First-principles data

Crystal; System; Method; Remark; E_mix (reference: Ge5SiP6 and Ge5CP6 sheets of the same type) [meV/atom]
Ge10SiCP12; sheet; PBE; doubtful: it includes the strain energy of another functional's geometry; -5.774